compound	space group	system	method	calculated band gap [eV]
InGaAsP	P-4m2	+1.5% uniaxial strain along [001]	HSE06 hybrid DFT	1.10
BiLaNa$_2$S$_3$Te	Pm	-	r2SCAN0	3.25